First-principles data

According to DFT (r2SCAN), a Ta3ZrC4(31-1) slab (C2/m, no. 12) has a WF of 3.34 eV. At the GW (G₀W₀@r2SCAN) level, Pb23SnO24 (Amm2) (start: r²SCAN) shows a computed E_g of 1.90 eV. At the r2SCAN+rVV10 level, WMg3O6 (R3, no. 146) shows a bulk modulus K of 161 GPa. According to r2SCAN+U, MgTi5O10 (P21) has a volume per atom of 11.6 Å³ per atom. According to DFT (r2SCAN), a GeSi2As3(20-1) slab (C2/m, no. 12) has a surface energy of 0.04 J/m^2. According to r2SCAN+rVV10, InY5Te4 (Immm, no. 71) has a magnetic moment of 0.00 Bohr magnetons per atom. According to DFT (r2SCAN), Be2Si2AsP3 (C2, no. 5) has a shear modulus of elasticity of 73 GPa and an elastic modulus (E) of 175 GPa. According to DFT (r2SCAN), Zn2Pt6Li (P42/mnm, no. 136) has a bulk modulus K of 189 GPa. At the DFT (r2SCAN) level, PbNiCe (Pnma, no. 62) shows a root-mean-square band velocity at E_F of 1.75 10⁵ m/s, an intraband plasma frequency for a-axis polarisation of 1.44 eV, a plasma energy along the b direction of 2.23 eV and a plasma frequency ω_p along c of 1.80 eV. At the r2SCAN+rVV10 level, the (111) surface of HgGeSe (P21/m) (remark: perhaps lowered by a distortion) shows a surface energy of 0.38 J/m^2. At the r2SCAN+rVV10 level, a 3R-AlAgO2(01-12) slab shows a surface energy of 1.22 J/m^2. According to HSE06+D3, SiSe (Pnma, no. 62) has a computed smallest valence-to-conduction band separation at the same k-point of 0.75 eV, a computed band gap with SOC of 0.71 eV, a crystallographic density D_x of 4.15 g/cc and an energy above the convex hull of competing phases of 314 meV/atom.